First-principles data

MgV2O4 (space group I41/amd), Sn substituting for V, 1 in 8 by DFT (r2SCAN) (remark: not the ground state) -> lattice parameter a 6.015 Å, length of lattice vector c 8.428 Å, doped-site bond distance d_avg, averaged over the 6 nearest neighbours 2.060 Å, atomic volume change ΔΩ/Ω_0 3.186 %